crystal & symmetry & method & shear modulus [GPa] & Young's modulus E [GPa] \\
\hline
Mo3N & Amm2 & r2SCAN meta-GGA & 136 & 356 \\